Computed values

HSE06 gives Hf on In's site next to a vacancy of Zn in InGaZnO4 in P2/m (Ga and Zn ordered in rows, charge 0, spin 1/2, on the In site with 6 O at a mean 2.19 Å, about C1 symmetry, nucleus: In with 6 O at 2.11 to 2.24 Å, 4.75 Å from the atom with the most spin) (remark: this charge is never the stable one; the isotropic part lacks core polarization) a principal ¹¹⁵In hyperfine coupling constant of smallest magnitude of -7.66 MHz, an indium-115 hyperfine tensor eigenvalue with the second-largest absolute value of -9.00 MHz and a ¹¹⁵In hyperfine A-tensor eigenvalue with the largest absolute value of -9.08 MHz.